First-principles data

According to HSE06, V_O near an interface of ZrO₂/SiO₂/Si(001) (a-SiO₂, 0.8 Å from interface 3, the 2nd SiO₂/ZrO₂ interface, 1 Si + 2 Zr nearest neighbours) (remark: one site in one model; a metastable level; a nearby site is lower; a lower state of another sort isn't counted; this method missed its lab check) has a thermodynamic transition level ε(+1/0) relative to the Si valence band maximum of 0.34 eV, a depth of the (+1/0) transition level below the Si conduction band edge of 0.79 eV, an ε(+1/0) − E_VBM, a-ZrO₂ of 3.63 eV, a depth of the (+1/0) defect level below the conduction band edge of amorphous ZrO₂ of 1.43 eV, an ε(+1/0) − E_VBM, a-SiO₂ of 4.17 eV and a depth of the (+1/0) defect level below the conduction band edge of amorphous SiO₂ of 3.30 eV.